Calculated properties

* Si dangling bond bonded to three C atoms near the interface between nitrided SiO2 and the polar faces of 4H-SiC, 0.7 Å into the 4H-SiC from interface 1, the Si face, (0001), of 4H-SiC against nitrided SiO2, total charge 0, reaction: Si-H + HF → Si-F + H2: HISS (remark: one path at one site in one model; the products have a lower arrangement; not checked against measurements) final-state energy minus the summed energies of the separate neutral passivated site and gas-phase HF molecule -0.87 eV